UFeGa₅ in P4/mmm, #123
functional: PBEsol
DOS within ~0.2 eV of E_F: 0.873 states/eV per atom
spin polarization ratio near the Fermi energy: 1.98 %
max. atomic spin moment m_s: 1.184 μB

Co₃CuAl₄ in P4/mmm, #123, +1.2% uniaxial strain along [100]
functional: PBEsol
DOS within ~0.2 eV of E_F: 0.417 states/eV per atom
E(ε) − E(0): 1.072 meV/atom
tension-positive uniaxial stress: 2.329 GPa

CaP2S4 in I4/m
functional: PBEsol
DOS within ~0.2 eV of E_F: 0.344 states/eV per atom

L12 trinickel silicide, -2% biaxial strain in the (110) plane
functional: PBEsol
DOS within ~0.2 eV of E_F: 0.530 states/eV per atom
mean Fermi speed: 1.562 10⁵ m/s
E(ε) − E(0): 12.19 meV/atom
mean in-plane normal stress in the tension-positive convention: -9.583 GPa

Co₃Ga₂Sn₂ in R3̄m, #166
functional: PBEsol
DOS within ~0.2 eV of E_F: 0.411 states/eV per atom

Rh₂CoPb in I4/mmm, #139
functional: PBEsol
DOS within ~0.2 eV of E_F: 1.107 states/eV per atom
mean Fermi speed: 2.525 10⁵ m/s
spin polarization ratio near the Fermi energy: -53.91 %
max. atomic spin moment m_s: 1.720 μB
orbital magnetic moment of the most magnetic element: 0.147 μB
VRH shear modulus G: 59.82 GPa

LuCuNiGe₂ in I4̄m2, #119
functional: PBEsol
DOS within ~0.2 eV of E_F: 0.372 states/eV per atom

ScTiNi in P6̄2m, #189
functional: WC
DOS within ~0.2 eV of E_F: 0.747 states/eV per atom

Ni2AuIn in P4/mmm
functional: PBEsol
DOS within ~0.2 eV of E_F: 0.316 states/eV per atom
mean Fermi speed: 3.969 10⁵ m/s

L12 VPd₃, +1% biaxial strain in the (001) plane, other dimensions held
functional: r2SCAN
remark: doubtful: the run may have ended in a false, metastable or unconverged electronic or spin state
DOS within ~0.2 eV of E_F: 1.095 states/eV per atom
mean Fermi speed: 2.349 10⁵ m/s
spin polarization ratio near the Fermi energy: 75.69 %
E(ε) − E(0): 1.496 meV/atom
mean in-plane normal stress in the tension-positive convention: 3.361 GPa

Pb2CSn in Ama2, +1.5% biaxial strain in the (001) plane
functional: GAM
DOS within ~0.2 eV of E_F: 0.333 states/eV per atom

ZrTe₂ (zirconium ditelluride) in P6₃mc, #186, +3.6% uniaxial strain along [11-20]
functional: HSE06+D3(BJ)
DOS within ~0.2 eV of E_F: 0.130 states/eV per atom

Ba₂CaRuO₆ in I4/m, #87
functional: PBEsol
remark: not the ground state
DOS within ~0.2 eV of E_F: 0.531 states/eV per atom
spin polarization ratio near the Fermi energy: 80.37 %
max. atomic spin moment m_s: 1.176 μB

MnCo2Al in Fm-3m, +1.5% biaxial strain in the (001) plane, other dimensions held
functional: PBEsol+SOC
DOS within ~0.2 eV of E_F: 0.572 states/eV per atom
max. atomic spin moment m_s: 2.652 μB
largest absolute orbital contribution to an atom's magnetic moment: 0.015 μB

NbMo₃Co₃ in P6̄m2, #187, -0.75% uniaxial strain along [11-20]
functional: HSE06
DOS within ~0.2 eV of E_F: 0.599 states/eV per atom

Sr₃Al₂Sn₄ in C2/m, #12
functional: HSE06
DOS within ~0.2 eV of E_F: 0.067 states/eV per atom

NbMo5 in P-3m1
functional: r2SCAN
DOS within ~0.2 eV of E_F: 0.492 states/eV per atom

MgTiAg₄ in Cmmm, #65, -1.5% uniaxial strain along [100]
functional: r2SCAN+SOC
DOS within ~0.2 eV of E_F: 0.426 states/eV per atom

PdAs₂O₆ (palladium metaarsenate) in P3̄1m, #162, -0.5% biaxial strain in the (10-10) plane
functional: LAK
DOS within ~0.2 eV of E_F: 0.449 states/eV per atom

TiNi₆As in P4/mmm, #123, on the lattice of TiNi6Sb
functional: PBEsol
DOS within ~0.2 eV of E_F: 0.595 states/eV per atom

TaNb2Cr2N5 in Imm2
functional: TASK
DOS within ~0.2 eV of E_F: 0.377 states/eV per atom
spin polarization ratio near the Fermi energy: 12.00 %
max. atomic spin moment m_s: 3.193 μB

VCo2Sn in Fm-3m
functional: LDA
DOS within ~0.2 eV of E_F: 1.541 states/eV per atom
mean Fermi speed: 1.450 10⁵ m/s
spin polarization ratio near the Fermi energy: -0.16 %
max. atomic spin moment m_s: 0.766 μB

rock-salt ZnS in Fm-3m, -1.6% biaxial strain in the (001) plane
functional: PBEsol
DOS within ~0.2 eV of E_F: 0.209 states/eV per atom
mean Fermi speed: 3.791 10⁵ m/s
E(ε) − E(0): 4.751 meV/atom
mean in-plane normal stress in the tension-positive convention: -2.903 GPa

PdCoNi₂Ge₂ in P6̄m2, #187
functional: PBEsol
DOS within ~0.2 eV of E_F: 0.731 states/eV per atom